formula, space group, functional, remark, formation energy [eV per atom]
Pd6CoAl2, Fmmm, LDA, doubtful: it includes the strain energy of another functional's geometry, -0.49